{"formula": "tetragonal Sr2Au3ZnGe4", "sg": "P-4m2, #115", "xc": "PBEsol + SOC", "high-energy cut-off of the phonon spectrum [meV]": 26}